Computed values

Y3AlSe2, slab model of the (001) surface, approximately 13 Å thick, indexed in the ordered unit cell, with Lu on the outermost Y sites; DFT-r2SCAN; DOS within ~0.2 eV of EF 0.188 states/eV per atom
Zr6RuIn (R-3), (10-10) facet, 7.0-Å-thick slab; DFT-r2SCAN; surface energy γ 1.69 J m⁻²